wurtzite gallium mononitride (P63mc), Sr replacing Ga (Sr_Ga), charge 0, spin 1/2, about Cs symmetry, nucleus: Ga with 4 N at 1.92 to 1.98 Å, 1.98 Å from the atom with the most spin by DD-PBE0 on HSE06 geometries -> quadrupole coupling eQVzz/h of ⁶⁹Ga 25.9 MHz, net spin on the atom (in its Voronoi cell) -0.004 electrons